binary-encounter-Bethe (BEB) theory on Hartree-Fock orbitals with an ωB97M-V threshold run on gaseous TiCl3(dmae), name: trichloro(2-dimethylaminoethoxo)titanium (remark: not checked against measurements) finished: total electron impact ionisation cross-section at 100 eV = 24.4 Å², total electron impact ionisation cross-section at 200 eV = 19.7 Å², total electron impact ionisation cross-section at 500 eV = 11.7 Å², total electron impact ionisation cross-section at 1000 eV = 7.09 Å²